First-principles data

Crystal, Space group, System, Method, Remark, "Total Fermi surface area, summed over both spins [Å⁻²]", ⟨vF⟩ [×10⁵ m/s], Density of states at the Fermi level [states/(eV atom)]
WPt2, Immm, -, TASK, not checked against measurements, 34.3, 7.06, 0.530
rhombohedral CoO2Pt, "R-3m, No. 166", -, r2SCAN + spin-orbit coupling, not checked against measurements, 13.6, 9.84, 0.0868
orthorhombic Au3Hf, "Pmmn, No. 59", a < b setting, r2SCAN + spin-orbit coupling, not checked against measurements, 20.4, 6.38, 0.379